Relaxed structures from a DFT study of the gas-phase oxidative addition Rh(C2H4)2(acac) + N2H4 → Rh(C2H4)2(acac)(NH2)2; acac: acetylacetonate

They can include metastable forms and fragments. Learned potentials proposed many of the starting structures.

A free molecule (9 C, 19 H, 2 N, 2 O and 1 Rh atoms, singlet), relaxed in ωB97X-D3(BJ):
33
pbc="F F F"
Rh -0.686 0.42 0.637
C -2.693 0.525 1.618
H -3.054 1.499 1.284
H -2.539 0.388 2.689
C -2.694 -0.525 0.739
H -3.043 -0.376 -0.285
H -2.55 -1.556 1.065
C -0.203 -1.18 2.504
H -0.63 -0.614 3.335
H -0.704 -2.099 2.189
C 0.982 -0.816 1.972
H 1.472 -1.417 1.199
H 1.526 0.049 2.358
C 0.19 -2.506 -2.532
H 1.018 -2.6 -3.247
H -0.759 -2.411 -3.082
H 0.124 -3.422 -1.925
C 0.342 -1.315 -1.611
O -0.584 -1.174 -0.764
C 1.472 -0.48 -1.765
H 2.17 -0.737 -2.562
C 1.783 0.648 -0.991
C 3.038 1.431 -1.305
H 3.617 0.986 -2.124
H 2.756 2.46 -1.576
H 3.662 1.489 -0.401
O 1.116 1.111 -0.013
N -0.492 1.893 1.982
H 0.352 2.369 1.664
H -1.222 2.592 1.871
N -1.522 1.609 -0.707
H -1.045 2.504 -0.607
H -1.199 1.256 -1.608
